## monoclinic Ba2 Co2 In1 (C2)
DFT (PBE) results
enthalpy of formation: 0.16 eV/atom

## rhombohedral ordered AlP0.5As0.5 (R3m), uniaxial [0001] strain of +3%
DFT (PBE) results
volume per atom: 22.6 A^3/atom

## rhombohedral Ga1 In1 N4 Y2 (R3m)
DFT (PBE) results
remark: doubtful: it includes the strain energy of another functional's geometry
enthalpy of formation: -0.93 eV/atom

## tetragonal K1 La1 O6 Zr2 (I-42m), +1.6% equibiaxial strain in (001)
DFT (PBE) results
strain perpendicular to the (001) plane: -0.992 %

## α-Bi
DFT (PBE) results
remark: doubtful
DOS near E_F (about ±0.2 eV): 0.070 states/eV per atom

## monoclinic ordered Hf0.25Ti0.75O2 (C2/m)
GFN1-xTB (tight binding) results
volume per atom: 9.7 A^3/atom

## HfNb2Mo3N6 (P-6m2), P-6m2 order with 33% unlike pairs
PET-OMAD-S (machine-learned potential) results
energy relative to the P3m1 ordering: 9.600 meV/atom

## orthorhombic Ca2 Ga1 Sb1 (Amm2)
PBE+D3(BJ) results
calculated band gap: 0.00 eV